Simulation summary

cubic Au₃AsSe₄ (P4̄3m, No. 215) / BEEF-vdW (remark: without LO-TO splitting) / highest-frequency Γ mode without LO–TO splitting 172 cm^-1